compound	space group	functional	average volume per atom [Å³ per atom]
cubic Cu3Ir4O12	Im-3	r2SCAN+U	11
trigonal NiMnSbO6	P-31c	r2SCAN+U	10
orthorhombic Ca3GaSb3	Cmce	r2SCAN+rVV10	30
rhombohedral K4CePu3S8	R-3m	r2SCAN+rVV10	27